Simulation summary

| Crystal | System | Method | Remark | Shortest bond length O-Hf [Å] | Longest bond length O-Hf [Å] | Bond length O-Si (to the adsorbate) [Å] |
|---|---|---|---|---|---|---|
| amorphous HfO2 surface with F at an areal density of 6.7 atoms/nm² | surface O atom (bonded to 2 Hf, and to Si of the adsorbate; 2.3 Å below the adsorbate-free surface's top heavy atom) beside reacted SiCl4 (split into Cl3Si (on O) and Cl (on Hf)), 0.84 nm⁻² coverage | r2SCAN+rVV10 | one small patch, and a learned potential made the glass; the surface is metastable, as it has a lower form; other products may be lower | 2.23 | 2.36 | 1.64 |